With r2SCAN+rVV10, we obtain for a freestanding HfO2 membrane with (112) faces and 8 cation layers, derived from the tetragonal P42/nmc polymorph (indexed on a 3.6 × 3.6 × 5.2 Å cell, with 3 NH3 taken up on each face per 36 Å² cell) (remark: not checked against measurements; the film left that phase as it relaxed, and what it became depends on the search; the bare film is only metastable) an average adsorption energy E_ads per NH3 molecule, referenced to the clean slab (negative if favourable) of -1.545 eV. With r2SCAN+rVV10, we obtain for a free-standing (001) slab of polar orthorhombic (Pca21) ZrO2 with 6 cation layers (polar axis c, with 1 × (O²⁻ added on the positive face and O²⁻ taken off on the negative face) per 27 Å² cell, faces named by its polarization as cut) (remark: not checked against measurements; the film left that phase as it relaxed, and what it became depends on the search; rough, as the bare film leaves this phase) a reaction energy per pair of charges placed on the surfaces, relative to the clean slab (negative if favourable) of 0.000 eV. Calculations on a freestanding Hf0.5Zr0.5O2 membrane with (112) faces and 8 cation layers, derived from the tetragonal P42/nmc polymorph (indexed on a 3.6 × 3.6 × 5.2 Å cell, Hf and Zr in alternate planes, with 5 H2O taken up on each face per 37 Å² cell) with one-shot HSE06 on r2SCAN+rVV10 orbitals and geometries (remark: the same calculation in r2SCAN+rVV10 missed its lab check; it may have no barrier to the lower form; rough, as the bare film leaves this phase; only metastable) yield an average adsorption energy E_ads per H2O molecule, referenced to the clean slab (negative if favourable) of -0.896 eV.